formula & symmetry & system & method & remark & result \\
\hline
Al & Fm-3m & cleavage through a sheet of W on Al sites in the (111) plane, 3.63 W per nm² or 1 per 4 primitive cells of the plane, neutral cell, cut between atomic planes 2.30 Å apart & RPBE on rescaled r²SCAN geometries & not checked against measurements & energy per unit cross-sectional area to cleave into two relaxed surfaces 1.842 J m-2 \\
zirconium carbide (ZrC) & Fm-3m & cleavage along the (111) plane, cleaved between atomic layers 1.36 Å apart, one surface Zr-terminated and the other C-terminated & PBEsol on rescaled r²SCAN geometries & not checked against measurements; may depend on the slab's thickness; may be of another magnetic state & relaxed work of separation W$_{sep}$ in the 1×1 surface cell (both surfaces combined) 9.03 J m-2 \\
Cu & Fm-3m & brittle cleavage along a (111) sheet of Zn solutes occupying Cu lattice sites, Zn areal density 4.52 nm⁻², i.e. 1 per 4 in-plane primitive cells, uncharged cell, interlayer spacing 2.06 Å at the cut & RPBE on rescaled r²SCAN geometries & not checked against measurements & energy per unit cross-sectional area to cleave into two relaxed surfaces 2.07 J m-2 \\
Co & P6$_{3}$/mmc & (0001) cleavage with H occupying interstitial sites on the fracture plane, H areal density 6.37 nm⁻², i.e. 1 per 3 in-plane primitive cells, uncharged cell, interlayer spacing 1.98 Å at the cut & r²SCAN+rVV10 on rescaled PBEsol geometries & not checked against measurements & energy per unit cross-sectional area to cleave into two relaxed surfaces 4.34 J m-2 \\
In & I4/mmm & cleavage along the (001) plane, body-centred tetragonal structure, cut between atomic planes 2.52 Å apart & PBEsol on rescaled r²SCAN geometries & not checked against measurements; in r2SCAN the structure is unstable, or nearly so, even before it's strained & relaxed work of separation W$_{sep}$ in the 1×1 surface cell (both surfaces combined) 0.913 J m-2; unrelaxed work of separation (both surfaces combined) 0.910 J m-2; σ$_{max}$ of the rigid traction–separation curve (estimated at the r²SCAN peak position) 5.15 GPa \\
Ru & P63/mmc & cleavage through a sheet of P on Ru sites in the (0001) plane, 3.95 P per nm² or 1 per 4 primitive cells of the plane, neutral cell, cut between atomic planes 2.13 Å apart & PBEsol on rescaled r²SCAN geometries & not checked against measurements & energy per unit cross-sectional area to cleave into two relaxed surfaces 5.03 J m-2 \\
Mo & Im-3m & (110) cleavage with H occupying interstitial sites on the fracture plane, H areal density 3.56 nm⁻², i.e. 1 per 4 in-plane primitive cells, uncharged cell, interlayer spacing 2.23 Å at the cut & RPBE on rescaled r²SCAN geometries & not checked against measurements & energy per unit cross-sectional area to cleave into two relaxed surfaces 4.53 J m-2 \\
Si & Fd-3m & cleavage along the (100) plane, cut across the 1.36 Å interlayer gap, surface reconstruction in a cell measuring 7.69 by 7.69 Å & r2SCAN & not checked against measurements & ideal work of separation to form two relaxed surfaces in the most favorable configuration found with r2SCAN 2.93 J m-2 \\